formula	space group	method	formation energy from the elements [eV atom⁻¹]
BaBe2(PO4)2	P-3	DFT (r2SCAN)	-2.9